DFT results

1. Nb3W5 [Im-3m], under biaxial strain of -2.4% in the (001) plane: DFT-PBEsol D(E) averaged from about 0.2 eV below to about 0.2 eV above EF 0.456 states/eV per atom, elastic strain energy 28.48 meV per atom, average in-plane stress (σxx + σyy)/2 (tensile > 0) -11.97 GPa